AM05 predicts that cubic ordered Zr0.75Ti0.25O2 [P-43m, No. 215] has a calculated minimum direct energy gap of 3.417 eV. HISS gives rhombohedral CsBa2TlI6 [R3, No. 146] a calculated E_gap of 5.05 eV. r2SCAN gives trigonal YAgS2 [P-3m1, No. 164] a lowest zone-center optical phonon frequency (negative if imaginary) of 16.99 cm^-1, an average ε∞ of 7.369 and an orientationally averaged refractive index in the long-wavelength limit of 2.715. PBEsol gives monoclinic BaMg3SnN4 [Cm, No. 8] an E_form of -0.65 eV atom⁻¹.